Task: estimate the r²SCAN result for Li on the Al site in aluminum nitride AlN (net spin 1 μB at charge -1 and 0 μB at charge -2) (remark: such values missed their lab check).
Answer: ΔE_rel at q = -1, initial geometry q = -2 0.51 eV, Huang–Rhys factor in charge state -1, starting from the geometry of charge state -2 7.4, effective phonon frequency ħΩ for charge state -1 in the -1/-2 configuration coordinate diagram 55 meV, ΔE_rel at q = -2, initial geometry q = -1 0.73 eV, Huang–Rhys factor in charge state -2, starting from the geometry of charge state -1 9.4 and effective phonon frequency ħΩ for charge state -2 in the -1/-2 configuration coordinate diagram 69 meV

Q: What does HISS give for As on the Se site in zinc selenide ZnSe (net spin 0 μB at charge +1 and 1 μB at charge 0) (remark: a lower electronic state was found; such values missed their lab check)?
A: The ΔE_rel at q = +1, initial geometry q = 0 is 0.66 eV and the ΔE_rel at q = 0, initial geometry q = +1 is 2.50 eV.

Task: estimate the HISS result for a defect pair of O on the N site and H in an interstitial position in gallium nitride GaN (net spin 0 μB at charge +2 and 1 μB at charge +1, in a metastable form at charge +2) (remark: one charge is never the lowest (negative U); the pair isn't bound at some charges; such values missed their lab check).
Answer: ΔE_rel at q = +2, initial geometry q = +1 1.29 eV, Huang–Rhys factor in charge state +2, starting from the geometry of charge state +1 46, effective phonon frequency ħΩ for charge state +2 in the +2/+1 configuration coordinate diagram 26 meV, effective phonon frequency ħΩ for charge state +1 in the +2/+1 configuration coordinate diagram 28 meV and PL band width W(0 K) for hole capture by the +1 state 0.45 eV

Task: estimate the DD-r²SCAN result for F on O's site next to Mg on Si's site in alpha-quartz SiO2 (space group P3221) (net spin 0 μB at charge +1 and 1 μB at charge 0) (remark: it has rearranged away from the named sites; a lower electronic state was found; such values missed their lab check).
Answer: ΔE_rel at q = +1, initial geometry q = 0 3.78 eV and ΔE_rel at q = 0, initial geometry q = +1 6.35 eV

Q: What does HISS give for a defect pair of C on the O site and Sn on the Hf site in m-HfO₂ (on the O site with 3 Hf neighbours at a mean 2.08 Å, net spin 1 μB at charge +1 and 2 μB at charge 0) (remark: one charge is never the lowest (negative U); the spin is unsure; from an extrapolated curve; such values missed their lab check)?
A: The ΔE_rel at q = 0, initial geometry q = +1 is 4.83 eV.

Task: estimate the HISS result for Pd on the Cd site in cadmium telluride CdTe (net spin 2 μB at charge 0 and 1 μB at charge -1) (remark: such values missed their lab check).
Answer: ΔE_rel at q = 0, initial geometry q = -1 0.21 eV, Huang–Rhys factor in charge state 0, starting from the geometry of charge state -1 24, effective phonon frequency ħΩ for charge state 0 in the 0/-1 configuration coordinate diagram 8 meV, ΔE_rel at q = -1, initial geometry q = 0 0.22 eV, Huang–Rhys factor in charge state -1, starting from the geometry of charge state 0 24 and effective phonon frequency ħΩ for charge state -1 in the 0/-1 configuration coordinate diagram 8 meV

Task: estimate the HSE06 result for Au on Ge's site in diamond-cubic Ge (space group Fd-3m) (remark: an unsure finite-size correction; unreliable, as a larger cell changes the relaxation energy greatly; this method missed its lab check on levels).
Answer: reorganisation energy λ for electron capture by a centre of charge 0 0.18 eV

Task: estimate the r²SCAN result for Ca on Ga's site next to a vacancy of O in β-Ga2O3 (space group C2/m) (on the O site with 3 Ga neighbours at a mean 1.91 Å and the Ga site with 6 O neighbours at a mean 2.00 Å, net spin 0 μB at charge +1 and 1 μB at charge 0) (remark: one charge is never the lowest (negative U); from an extrapolated curve; such values missed their lab check).
Answer: ΔE_rel at q = 0, initial geometry q = +1 2.52 eV

Q: What does HISS give for Sn on the Y site in cubic Y₂O₃ (space group Ia3̄, #206) (on the Y site with 6 O neighbours at a mean 2.28 Å, net spin 0 μB at charge -1 and 1 μB at charge -2) (remark: one charge is never the lowest (negative U); from an extrapolated curve; such values missed their lab check)?
A: The ΔE_rel at q = -2, initial geometry q = -1 is 1.40 eV and the Huang–Rhys factor in charge state -2, starting from the geometry of charge state -1 is 66.

Q: What does HSE06 give for Re on the Ti site in tetragonal SrTiO₃ (net spin 2 μB at charge +1 and 3 μB at charge 0) (remark: depends on the cell's size; may include a distortion of the host itself; such values missed their lab check)?
A: The ΔE_rel at q = +1, initial geometry q = 0 is 0.91 eV, the Huang–Rhys factor in charge state +1, starting from the geometry of charge state 0 is 16, the effective phonon frequency ħΩ for charge state +1 in the +1/0 configuration coordinate diagram is 49 meV, the ΔE_rel at q = 0, initial geometry q = +1 is 0.87 eV, the Huang–Rhys factor in charge state 0, starting from the geometry of charge state +1 is 15 and the effective phonon frequency ħΩ for charge state 0 in the +1/0 configuration coordinate diagram is 49 meV.

Task: estimate the HISS result for Sc on the Hf site in hafnon (HfSiO₄) (net spin 2 μB at charge +1 and 1 μB at charge 0) (remark: the same atoms are lower as another defect; from an extrapolated curve; such values missed their lab check).
Answer: ΔE_rel at q = +1, initial geometry q = 0 1.36 eV and Huang–Rhys factor in charge state +1, starting from the geometry of charge state 0 33

Task: estimate the HSE06 result for Co on the Al site in corundum (Al₂O₃) (net spin 2 μB at charge 0 and 3 μB at charge -1, in a metastable form at charge 0) (remark: a lower electronic state was found; such values missed their lab check).
Answer: ΔE_rel at q = 0, initial geometry q = -1 1.32 eV, Huang–Rhys factor in charge state 0, starting from the geometry of charge state -1 19, effective phonon frequency ħΩ for charge state 0 in the 0/-1 configuration coordinate diagram 59 meV, ΔE_rel at q = -1, initial geometry q = 0 1.41 eV, Huang–Rhys factor in charge state -1, starting from the geometry of charge state 0 22 and effective phonon frequency ħΩ for charge state -1 in the 0/-1 configuration coordinate diagram 56 meV